Simulation summary

| crystal | system | functional | remark | result |
|---|---|---|---|---|
| the reactant complex of the gas-phase ligand exchange Ni(acac)2 + SiH(CH3)3 → NiH(acac) + Si(CH3)3(OC(CH3)(CHC(CH3)(O))) | triplet; acac: acetylacetonate | PBE0-D3(BJ)//ωB97X-D3(BJ) | not checked against measurements; a ground state's spin is unsure | enthalpy relative to the separated reactants at 298 K -27.7 kJ/mol |
| the aqueous cleavage of the Y-O bond of Y(OH)2(H2O)-OSi(OH)3 (a cluster model of a silicate of Y) by H3PO4 | 3 further explicit waters, etchant at 1 mol/L, an alternative to the lowest path found, a path on which the metal first binds the new group | ωB97M-V/C-PCM//B3LYP-D4 | this method missed its lab check; the metal has fewer neighbors than in many solids, so may react far more easily than its film; the metal may hold too few waters; ωB97M-V's barriers on metals are below measured ones; forms with a further bridge, which can be much lower, were left out | activation free energy at 25 °C (largest rise from the reactants or any earlier minimum) 51.9 kJ/mol |